compound	case	theory	remark	ΔBE(Ga 2p) relative to the Ga mean in the defect-free film [eV]
amorphous InGaZnO4 with a low mass density of 4.75 g cm⁻³	Ga atom (neighbours O at 1.82, 1.84, 1.87 and 1.88 Å; nearest metal Zn at 2.81 Å), sample 4, generated by quenching, no defect introduced	r2SCAN ΔSCF	not checked against measurements; a learned potential made the glass	-0.07